Formula; Symmetry; Theory; Result
Mn2Al5; P63/mmc; PBEsol+DMFT at 600 K with a fixed double counting; "smaller of the magnetic-ion shares of the valence and conduction band edge states in DMFT, taken as 0 when no gap exists or a wide band sets it 0.00 %; average long-lived magnetic moment of the Mn atoms from DMFT 1.47 μB"
Ag2SiS3; P21/c; HSE06, with r2SCAN's spin-orbit correction; theoretical cell absorber E_g 2.51 eV